Calculated properties

otherwise H-covered Si(110), reaction BH2* + H* → BH* + H2(g) (elimination from an adsorbed fragment; the group's H leaves with the other site's H, and its B atom bonds to that site) at two bonded surface atoms (Si-BH2 and Si-H), 1.25 nm² cell / r²SCAN+rVV10 / outward dipole moment change Δμ per cell after the reaction step, relative to the surface before it, excluding any gas-phase product -0.03 e Å
OH-terminated amorphous SiO2 (4.1 OH nm⁻²), etch step (*O)SiF3 + H2S(g) → *OH + SiF3(SH)(g) (H2S breaking the last Si-O back bond; once the site has reacted with 2 HF), at the silicon atom originally bound to fluorine at 1.56, 1.57 and 1.57 Å and to oxygen at 1.60 Å, with the 1.60 Å bond being cleaved, 1.45 nm² slab model / r²SCAN+rVV10 (remark: one patch of a glass that a learned potential made; one site of one small amorphous model; the surface is metastable, as it has a lower form) / outward surface dipole change per cell from before to after the step, with any gas-phase product removed -0.02 e Å